Formula & Method & Remark & Result \\
\hline
the reaction SiH2CH2CHCH2* → CH2CHCH2* + SiH2* on Si-terminated CoSi2(111) & r2SCAN+rVV10//rev-vdW-DF2 & the same calculation in rev-vdW-DF2 missed its lab check & E_a from the adsorbed reactant 0.55 eV \\
reaction C6H6* → CHCHCHCHCHCH* on Mo(110) & rev-vdW-DF2 & this method missed its lab check & E_a from the adsorbed reactant 1.04 eV; transition-state energy referenced to the vapor-phase reactant -1.47 eV \\
elementary step COH* + * → CO* + H* on Ru(0001) & r2SCAN+rVV10//rev-vdW-DF2 & the same calculation in rev-vdW-DF2 missed its lab check & E_a from the adsorbed reactant 1.03 eV \\
scission of SiHN(CH3)2* into SiN(CH3)2* and H* on Si-terminated MnP-type RhSi(011) (cell axes ordered b < a < c) & RPBE//rev-vdW-DF2 & - & E_a from the adsorbed reactant 0.43 eV \\